First-principles data

Calculations on one impact of a neutral 75 eV Ar atom on Si(100)-(2×1), with one Br on each dimer atom (incident along the normal, aimed at a point 0.1 Å from the highest Si atom, on a line that passes 0.77 Å from Br 2.1 Å above the top and 0.10 Å from Si at the top, slab at 0 K) with r²SCAN (remark: not checked against measurements; not converged with the k-mesh; a longer run might end differently; one trajectory, not a mean) yield a lasting energy change (of the relaxed slab and whatever left it, at rest, over the untouched slab and the free projectile) of 14.34 eV.